Computed values

r2SCAN predicts that Sr2PdZrO6 (space group P21/c) has a m_e* of 0.49 m0. r2SCAN predicts that Fe₉Ge (space group C2/m) has a net magnetic moment μ of 2.3 Bohr magnetons per atom. r2SCAN predicts that half-Heusler DyAuPb has a lead 6p occupation number per atom of 3.1 and an occupied Pb 6p band centre relative to E_F of -2.68 eV. r2SCAN predicts that Sc₂Pd₄GaSn (space group R3̄m) has a wavelength of the dip in reflectivity of 510 nm and a reflectance at the dip of 31 %. r2SCAN predicts that Y₂Pd₄Zn₅ (space group Fmmm) has a real permittivity ε′ at 633 nm of -7.4 and an ε_2 at 633 nm of 14. HSE06 predicts that La₃LuZr₄O₁₄ (space group R3̄m) has a theoretical min. direct gap of 5.14 eV and a theoretical band gap including spin-orbit coupling of 5.09 eV. r2SCAN + SOC gives Ba₃La₂UP₆ (space group C2/m) a spin-splitting energy ΔE (VB) of 0.00 meV, a linear spin-splitting coefficient for holes of 0.00 eV Å, a conduction band spin-splitting energy of 0.00 meV and a conduction-band spin-splitting coefficient α of 0.00 eV Å. r2SCAN predicts that Ba2YHfO6 (space group Fm-3m) has a Ba-5d N(E_F) per eV per Ba atom of 0.045, an Y-4d N(E_F) per eV per Y atom of 0.025, a Hf-5d N(E_F) per eV per Hf atom of 0.012 and an O-2p N(E_F) per eV per O atom of 0.84.